Computed values

With r²SCAN, we obtain for a neutral Zr vacancy in Al3PdCo2Zr3 [P31m] (27-atom cell, from the pure elements) a formation energy E_f of 3.97 eV. Calculations on a (110) surface slab of GaNiSc2 (about 9 Å thick (on the ordered crystal's own axes), with Cu for the outermost Ni) with HSE06 yield a DOS within ~0.2 eV of EF of 0.606 states/eV per atom. Calculations on a neutral In vacancy (site 2 of 2) in Li2In2SiS6 [Cc] (44-atom cell) with DD-RSH-CAM yield a theoretical largest energy gap near the Fermi level of 1.866 eV, a theoretical energy separation between the highest filled and lowest empty states of 1.752 eV, a net spin magnetic moment per cell of 1 Bohr magnetons and a highest spin moment of any atom of 0.537 Bohr magnetons. Experimentally, undoped Li2In2SiS6 (Cc) has a band gap of 3.61 eV. With PBEsol, we obtain for a neutral Al vacancy (site 2 of 5) in La2GaAl7 [P-4m2] (30-atom cell) a DOS within ~0.4 eV of EF of 0.471 states/eV per atom. With r²SCAN, we obtain for neutral interstitial Pd in GaPd2La5 [Fmmm] (32-atom cell) a DOS within ~0.4 eV of EF of 0.959 states/eV per atom. With r²SCAN, we obtain for a neutral Se vacancy (next to 1 Cr, 2 Ti and 1 V) in VTiCrSe4 [P1] (35-atom cell, from the pure elements) a formation energy E_f of 3.37 eV. With HSE03, we obtain for a (110)-oriented surface of Au2IrMg3 [P4/mmm] (6.6 Å film) (remark: doubtful) a DOS within ~0.2 eV of EF of 0.281 states/eV per atom. With GW (G0W0@r²SCAN), we obtain for ordered Hf0.75Zr0.25O2 [Pm] a theoretical largest energy gap near the Fermi level of 4.691 eV and a theoretical energy separation between the highest filled and lowest empty states of 4.691 eV. Calculations on Mn at the Nb position in fergusonite lutetium orthoniobate [C2/c] (25% Mn) with HSE06 yield an a of 7.333 Å, a b of 10.92 Å, a lattice constant c of 5.155 Å, a ⟨dNN⟩ (dopant site, 4-fold coordination) of 1.700 Å and a relative change in mean atomic volume of -0.621 %. With r²SCAN, we obtain for a (010)-oriented surface of BiAgAuSe3 [P21/m] (8.2 Å film) an electron affinity (EA) of 4.22 eV. With MACE-MPA-0 (machine-learned potential), we obtain for a neutral O interstitial in B5PAs2Sb2 [Imm2] (50-atom cell, from the pure elements) a formation energy E_f of -1.35 eV. Calculations on Pb at the In position in Al3InBAs5 [R3m] (1 in 4) with PBEsol+D3(BJ) (remark: doubtful: the moment doesn't fit the electron count, so bands are partly filled on this k-mesh) yield a net spin magnetic moment per cell of 0.555 Bohr magnetons and a highest spin moment of any atom of 0.120 Bohr magnetons. Calculations on Au3Ni [P4/mmm] with r²SCAN yield an a of 2.913 Å and a lattice constant c of 7.411 Å. With LDA, we obtain for a neutral As vacancy (site 3 of 5) in ordered Ga0.25Al0.75As0.625Sb0.375 [Cm] (32-atom cell) (remark: doubtful) a net spin magnetic moment per cell of 0.000 Bohr magnetons and a highest spin moment of any atom of 0.000 Bohr magnetons. With PBEsol+DMFT, we obtain for CsCrI3 [Pbcn] a largest long-lived d-shell local moment in the paramagnetic state of 4.000 Bohr magnetons and a maximum instantaneous local moment of a d shell of 4.072 Bohr magnetons. With HSE06, we obtain for a (11-20)-oriented surface of ordered Rb0.5Na0.5PbAs [P3m1] (8.5 Å film) a theoretical smallest direct gap of 0.728 eV. Calculations on a neutral F vacancy (site 1 of 3) in CuZnF5 [C2/c] (28-atom cell) with HSE12 (remark: not the ground state; doubtful) yield a theoretical largest energy gap near the Fermi level of 1.794 eV. With HSE06, we obtain for Al at the Pt position in orthorhombic platinum monosilicide [Pnma] (1 in 16) (remark: doubtful) a substitutional energy of 2.35 eV. Calculations on a (100)-oriented surface of Sc2La2Sb2P [I4/mmm] (7.2 Å film) with PBEsol yield a surface formation energy of 0.89 J/m2. Calculations on KGeNO [Pca21] with r²SCAN yield a mean atomic volume of 15.2 Å3/atom. With PBEsol, we obtain for the (100) surface of Sc2Cu2Zn3 [C2/m] (4.2 Å film) a WF of 3.52 eV. With optB88-vdW, we obtain for a (001) surface slab of Ru6WTi5 (about 13 Å thick ({110} on the underlying cubic axes), with Ir for the outermost Ru) a WF of 4.15 eV. Calculations on AgYMg2 [F-43m] with MS-PBEl yield a DOS within ~0.4 eV of EF of 0.583 states/eV per atom. With HSE06, we obtain for a (11-20)-oriented surface of Al4PtRu3 [R-3m] (8.4 Å film) a DOS within ~0.2 eV of EF of 0.306 states/eV per atom.